(2×1) Si(100) with one hydrogen atom chemisorbed on each atom of the surface dimers, etch step (*Si)2(*SiH)SiI + I2(g) → (*Si)(*SiH)SiI2 + *SiI (I2 breaking the Si-Si back bond), 1.18 nm² slab model / r2SCAN+rVV10 / d(Si–I), shorter of the two new bonds, product: 2.57 Å / longer new Si-I bond, product-state length: 2.58 Å